Computed values

- Rb(O2)3 (space group C2/c): r²SCAN shifted to the HSE06 gap real part of the complex refractive index at 589 nm 1.20